Calculations on monoclinic Lu₆P₂SbAs₃ (Cm) with r2SCAN yield an atomic volume of 23.0 Å3/atom.
With PET-OMAD-S (machine-learned potential), we obtain for In4GaAs4Bi (R3m) a frequency of the lowest Γ-point optical mode (negative values denote imaginary frequencies) of 25.49 1/cm.
With SevenNet-l3i5 (machine-learned potential), we obtain for tetragonal AuCu₈ (I4/mmm) a bulk modulus K of 152 GPa.
With PBEsol, we obtain for orthorhombic lead(IV) oxide (PbO₂) (Pnma) (+1% strain applied along the [010] axis) a strain energy per atom of 0.455 meV atom⁻¹ and a stress along the uniaxial loading direction (positive for tension) of 1.229 GPa.
Calculations on monoclinic C₈H₆N₂S₆ (P2₁/c) (at p = 1 GPa) with LDA yield a computed minimum direct energy gap of 0.578 eV.
With PBEsol+DMFT, we obtain for Pd7Ag4 (C2/m) a computed E_g of 0.00 eV.
Calculations on trigonal TiMo₃S₆Te₂ (P3m1) with rMS-RPBEl (remark: doubtful: it includes the strain energy of another functional's geometry) yield a formation enthalpy of -0.67 eV/atom.
With LAK, we obtain for trigonal W₃ZrS₇Te (P3m1) an average DOS within approximately ±0.4 eV of the Fermi level of 0.164 states/eV per atom.
With LDA, we obtain for YIrAl6 (P4/mmm) an average DOS within approximately ±0.2 eV of the Fermi level of 0.349 states/eV per atom.
Calculations on L12 Fe₃Ga with LDA (VWN) yield an average DOS within approximately ±0.2 eV of the Fermi level of 0.642 states/eV per atom, a mean Fermi velocity ⟨v_F⟩ of 2.562 10⁵ m/s, a spin polarization near the Fermi level of 3.17 % and a largest atomic spin magnetic moment of 2.265 Bohr magnetons. Measurements on Fe3Ga (Fm-3m) find an ordered moment of 2.18 μB (for Fe, 298 K, site D).
Calculations on CsCl-type neptunium monotelluride with PBEsol+SOC yield an average DOS within approximately ±0.2 eV of the Fermi level of 2.517 states/eV per atom, a largest atomic spin magnetic moment of 3.895 Bohr magnetons and a largest orbital moment magnitude on any atom of 3.302 Bohr magnetons.
Calculations on triclinic Li₂HPS₄ (P1) with HSE06 yield a c of 6.356 Å, a calculated density of 1.890 g/cm^3 and a mean nearest-neighbour distance of 1.947 Å.
Calculations on chalcopyrite copper indium telluride with PET-OMAD-S+D3(BJ) (machine-learned potential) yield a VRH shear modulus G of 17.76 GPa, a Young's modulus E in the Hill approximation of 48.08 GPa, a stiffness matrix element C11 of 68.05 GPa, a stiffness matrix element C12 of 47.93 GPa, a stiffness matrix element C13 of 47.85 GPa and a stiffness matrix element C33 of 68.22 GPa. In the lab, it shows a Young's modulus of 64 GPa (chalcopyrite, ultrasound).
Calculations on AuAg (I41/amd) (started as Fddd) with r2SCAN yield a stiffness matrix element C13 of 119.5 GPa, a stiffness matrix element C33 of 149.2 GPa, a stiffness matrix element C44 of 44.69 GPa, an energy difference ΔE with respect to the I41/amd phase of 0.000 meV atom⁻¹, a VRH Poisson's ratio of 0.395 and a speed of sound (longitudinal, polycrystalline) of 3.387 km s⁻¹.
With MS0, we obtain for tetragonal CoPt₃ (P4/nmm) (remark: doubtful: it includes the strain energy of another functional's geometry) a formation enthalpy of -0.07 eV/atom.
With PET-OMat-S (machine-learned potential), we obtain for tetragonal Ni₄BPb (P4/mmm) (remark: without LO-TO splitting) a highest Γ-point phonon frequency of 500 1/cm.